DFT results

Crystal & Symmetry & Functional & Result \\
\hline
CsSiTe3 & P-1 & hybrid DFT (HSE06) & ΔH$_{f}$ -0.55 eV atom⁻¹ \\
C$_{3}$NbSiTa & No. 156 & hybrid DFT (HSE06) & theoretical energy gap 0.00 eV \\
Sr6Pb2SO & Fm-3m & DFT (r2SCAN) & ΔH$_{f}$ -1.48 eV atom⁻¹ \\
AsS$_{2}$Sc$_{3}$Se$_{4}$ & No. 8 & r2SCAN+D3(BJ) & ⟨d⟩ from the Sc site to its 6 NNs 2.654 angstrom \\